Simulation summary

Crystal & System & Method & Shortest distance from the central titanium atom to a ligand oxygen atom [Å] & Longest center-to-ligand Ti–O distance [Å] & O-Ti-O bond angle (min.) [degrees] & Largest O–Ti–O bond angle [degrees] \\
\hline
gaseous Ti(OMe)3(OSiMe3)⁻ & doublet, anion of: trimethoxo(trimethylsiloxo)titanium & ωB97X-D3(BJ) & 1.904 & 1.928 & 104 & 120 \\